Computed values

1. NbRu4Al3 (space group Cmmm): PET-MAD-S 1.6 (machine-learned potential) shear modulus (Hill average) 109.3 GPa, Young's modulus (Hill average) 277.6 GPa, Poisson's ratio (Hill average) 0.270, longitudinal speed of sound in a polycrystal 6.349 km/s, transverse speed of sound in a polycrystal 3.565 km/s, elastic Debye temperature 490.6 K
2. KO3I (space group P21/m): DFT (PBEsol) computed band gap 2.97 eV [experiment: KO3I (P1): optical gap 4.02 eV (single crystal, 298 K, optical absorption edge)]
3. Co4CuAl5 (space group P4/mmm): PET-OMat-S (machine-learned potential) bulk modulus 159 GPa
4. VNi2Al (space group P4/mmm), +1% (001) biaxial strain: r2SCAN meta-GGA lattice constant a 2.676 Å, lattice constant c 6.571 Å, density 6.891 g/cm³, mean distance to the nearest neighbour 2.481 Å, shortest distance from Al to its first shell of neighbours 2.456 Å, longest distance from Al to its first shell of neighbours 2.676 Å
5. Zn2Cd2SSe2Te (space group Amm2): MS2 computed band gap 0.67 eV
6. Cs2FeBrF6 (space group I4/mmm), AFM stacking of FM (001) layers: HSE06 hybrid DFT largest spin moment on one atom 4.318 μB
7. C22H12Te4 (space group P-1): DFT-LDA (remark: doubtful) hole mass (harmonic mean over directions) 2.512 m_e
8. LiAgMoO4 (space group I-4): MACE-MPA-0 (machine-learned potential) shear modulus (Hill average) 11.27 GPa, Young's modulus (Hill average) 30.20 GPa, elastic constant C11 39.34 GPa, elastic constant C12 21.49 GPa, elastic constant C13 29.69 GPa, elastic constant C33 53.40 GPa